Calculations on a complex of C substituting for O and Ga substituting for Si (C_O–Ga_Si) in quartz (SiO2) in P3221 (charge -1, spin 1, about C1 symmetry, nucleus: O with 2 Si at 1.61 to 1.62 Å, 3.1 Å from the atom with the most spin) with HSE06 yield an oxygen-17 hyperfine interaction tensor eigenvalue closest to zero of -1.35 MHz, an intermediate-magnitude principal value of the ¹⁷O hyperfine tensor of -1.46 MHz, a ¹⁷O A-tensor eigenvalue of largest magnitude of -5.62 MHz and a core spin-polarisation contribution to A_iso(¹⁷O) of 0.91 MHz. Calculations on Ge on Al's site next to a vacancy of Al in α-Al2O3 in R-3c (charge 0, spin 1, about C1 symmetry, nucleus: O with 4 Al at 1.86 to 2.04 Å, 2.3 Å from the atom with the most spin, mean of 2 alike) with HSE06 (remark: the ground state is unsure) yield an oxygen-17 hyperfine interaction tensor eigenvalue closest to zero of -4.38 MHz, an intermediate-magnitude principal value of the ¹⁷O hyperfine tensor of -4.47 MHz, a ¹⁷O A-tensor eigenvalue of largest magnitude of -38.3 MHz and a core spin-polarisation contribution to A_iso(¹⁷O) of 9.20 MHz. With HSE06, we obtain for a complex of a vacant O site and interstitial H (Va_O–H_i) in m-HfO2 (charge -2, spin 1/2, on the O site with 4 Hf at a mean 2.20 Å, about C1 symmetry, nucleus: O with 4 Hf at 2.06 to 2.31 Å and 1 H at 2.21 Å, 4.02 Å from the atom with the most spin) an oxygen-17 hyperfine interaction tensor eigenvalue closest to zero of -4.57 MHz, an intermediate-magnitude principal value of the ¹⁷O hyperfine tensor of -4.63 MHz, a ¹⁷O A-tensor eigenvalue of largest magnitude of -13.1 MHz and a core spin-polarisation contribution to A_iso(¹⁷O) of 1.41 MHz.